compound  space group  functional  formation energy [eV/atom]
HfZr7C4P  R3m  HSE06  -0.94